DFT results

At the r²SCAN level, a Zn atom (with a share of the trapped electrons; neighbours O at 2.00, 2.00 and 2.04 Å; nearest metal Zn at 2.56 Å; 1.87 Å from the defect) at an O vacancy (charge 0; the missing O was bonded to 4 Zn; nearest metals Zn at 1.7 Å, Zn at 1.9 Å, Zn at 2.1 Å, Zn at 2.8 Å and Zn at 2.9 Å) in In-Zn-O in the amorphous phase (In:Zn at. ratio 1:5) (remark: not checked against measurements; a learned potential made the glass; it may ionize in a larger cell; with the core hole its sign may differ) shows a Zn 1s BE shift (initial state only) vs. mean Zn BE of the defect-free film of 0.58 eV and an initial-state Zn 1s core-level binding energy shift relative to the same atom in the defect-free structure of 0.60 eV.

At the LAK on r2SCAN geometries level, a Ga atom (bonded to 4 O; 3.04 Å from the defect) at an O vacancy holding one H (charge -1; as H on metal; the missing O was bonded to 2 In, 1 Ga and 1 Zn; nearest metals Zn at 1.6 Å, In at 2.0 Å, In at 2.7 Å, Ga at 3.3 Å and Zn at 3.4 Å) in low-density amorphous structure of InGaZnO4 at 5.53 grams per cubic centimetre (remark: such values missed their lab check; a learned potential made the glass; metals trap two of the electrons, and in HSE06 such forms are almost never as stable as charge +1; includes a lasting rearrangement of the glass) shows a C_Q(⁷¹Ga) of -20.8 MHz.

At the GGA-PBEsol level, bismuth iridate pyrochlore (structure optimized with r2SCAN) shows a Sharvin conductance per unit area through the (001) plane of 0.329 ×10¹⁵ S/m², a Sharvin conductance per unit area through the (110) plane of 0.334 ×10¹⁵ S/m² and a Sharvin conductance per unit area through the (111) plane of 0.314 ×10¹⁵ S/m².

According to GGA-PBEsol, the band of the up-and-down vibration of H bonded to three W (mixed with the in-plane vibration of H bonded to three W; 2 modes per cell) at the reacting site after the step H2 → H* + H* (H2 dissociates at a bond to H) on bare W(110) (1.1 nm² cell) (remark: not checked against measurements; the product may have lower forms) has an infrared intensity per cell for polarization perpendicular to the surface of 0.2 km/mol.

According to r2SCAN-D4//ωB97X-D3(BJ), the gas-phase ion-pair formation e⁻ + TaEtCl2 → TaEtCl⁺ (rearranged) + Cl⁻ + e⁻ (remark: not checked against measurements; a ground state's spin is unsure) has a thermodynamic threshold energy at 0 K of 8.09 eV.

According to RPBE, Co at the Σ5 (310)[001] symmetric tilt grain boundary of Rh (fcc) (with 1.09 solute atoms per square nanometre) (remark: the same calculation in r2SCAN missed its lab check) has an energy change on moving the solute from its most stable bulk Rh site to the most stable segregation site (negative if bound) of -0.13 eV.

At the r2SCAN+rVV10 level, wurtzite AlN with Mg on 25% of the cation sites and Sn on 25% of the cation sites (stress-free, one quasi-random Al24Mg12Sn12N48 cell) shows a mean Bader net atomic charge on aluminum of 2.49 e, a mean Bader net atomic charge on magnesium of 1.70 e, a mean Bader net atomic charge on tin of 2.00 e and a mean Bader net atomic charge on nitrogen of -2.17 e.

According to r2SCAN+rVV10, the etch reaction HfF4(s) + CF3COOH(g) → HfF3(CF3COO)(g) + HF(g) of bulk HfF4 (space group C2/c) has an overall reaction energy, normalised to the number of atoms removed of 2.96 eV.

At the HSE level, a Mg dopant on an In site paired with an O monovacancy in bixbyite indium oxide (space group Ia-3) (charge +2, spin 1/2, on the In site with 6 O at a mean 2.19 Å, about C1 symmetry, nucleus: In with 6 O at 2.12 to 2.36 Å, 4.62 Å from the atom with the most spin) (remark: the isotropic part lacks core polarization) shows an A_iso(¹¹⁵In) of -117 MHz and a ¹¹⁵In dipolar hyperfine coupling T (A∥ = A_iso + 2T) of 3.22 MHz.

According to LAK on r2SCAN geometries, cubic SiC (3C, F-43m) doped with 4.5×10²⁰ cm⁻³ Ga (0.926% of the C sites) (periodic neutral impurities, r2SCAN lattice of the undoped host, spin-orbit coupling neglected) (remark: not checked against measurements) has a shift of the valence band maximum on doping, referenced to the host atomic cores of -0.071 eV, a VBM spectral weight of 86 %, a projection of the VBM state onto Ga of 0.8 %, a minority-spin VBM minus majority-spin VBM of 0.010 eV, a shift of the conduction band minimum on doping, referenced to the host atomic cores of 0.003 eV and a band-unfolding weight of the CBM state of 99 %.

At the ωB97X-D3(BJ) level, gaseous PCl2⁻ (singlet, anion of: phosphorus dichloride) shows a harmonic frequency 1 of 3 (lowest to highest) of 177 cm-1, a harmonic frequency 2 of 3 (lowest to highest) of 413 cm-1 and a harmonic frequency 3 of 3 (lowest to highest) of 451 cm-1.

According to RPA@PBEsol//r2SCAN+rVV10, HCl on unpassivated, bare Pt(111) (not dissociated, surface concentration 0.94E14 cm-2) (remark: not checked against measurements; at best metastable, as a reacted form is lower in r2SCAN+rVV10) has a binding energy to the surface (negative if bound) of -0.13 eV.

According to PBE0-D3(BJ)/SMD//B3LYP-D4 with no outer waters, the ligand exchange [Co(H2O)6]²⁺ + CO3²⁻ ⇄ [Co(CO3)(H2O)4]⁰ + 2 H2O in aqueous medium (ligand, in any protonation state: carbonate) (remark: the same calculation in ωB97M-V/SMD missed its lab check; the method's mean absolute error on like measurements is 8.8 log units) has a decadic logarithm of the complexation constant at 25 °C of 16.7.

At the LDA on r2SCAN+rVV10 geometries level, an unsupported 6-cation-layer HfO2 (001) slab cleaved from the monoclinic P21/c phase (4 H2O adsorbed on each surface per 26 Å² cell) (remark: the same calculation in r2SCAN+rVV10 missed its lab check) shows a γ_surf (mean of both faces, relative to the crystal and free H2O at 0 K) of -1.77 J m⁻² and a binding energy per adsorbed H2O relative to the pristine film (negative for favorable binding) of -1.545 eV.

According to r²SCAN, SrNiSi3 (space group I4mm) (structure optimized with r2SCAN) has an average Fermi velocity of 7.31 ×10⁵ m/s.

At the ωB97X-D3(BJ) level, gaseous SO⁻ (doublet, anion of: sulfur monoxide) shows a zero-point vibrational energy of 0.060 eV and an ω_harm of 962 cm-1.